DFT results

Compound & Space group & System & Functional & Total magnetic moment per atom [μB per atom] & measured \\
\hline
neptunium nitride (NpN) & Fm3̄m, no. 225 & - & PBEsol+SOC & 1.11 & saturation moment per atom 0.7 μB (NaCl type, extrapolated to 0 K) \\
Ni₆VGe₆ (101̄1) surface & P6/mmm, no. 191 & 7.5-Å-thick slab & r2SCAN & 0.36 & - \\
Ni₂Pt & - & slab model of the (010) surface, around 11 angstroms thick, outermost nickel swapped out for cobalt & HISS & 0.92 & - \\
CmCl₃ (0001) surface & P6₃/m, no. 176 & 8.2-Å-thick slab & HISS & 1.75 & - \\
FeNaP (101) surface & P4/nmm, no. 129 & 6.5-Å-thick slab & r2SCAN & 0.40 & - \\
PuIn & P4/mmm & (110) surface, 13.2 Å film & PBEsol & 2.82 & - \\
V₂PdTe₆ & C2/m, no. 12 & - & HSE06+D3(BJ) & 0.43 & - \\
CuPt₄Co₃ (110) surface & P4/mmm, no. 123 & 3.8-Å-thick slab & PBEsol & 0.99 & - \\